Simulation summary

DFT-r2SCAN gives O vacancy with added F near the amorphous HfO₂/amorphous SiO₂ interface (a-SiO₂ side of interface 1, d = 5.5 Å) (remark: one site in one model; shallow levels aren't counted) a stable charge state at the VBM of amorphous HfO₂ of 1 e and a stable charge state at the CBM of amorphous HfO₂ of -1 e.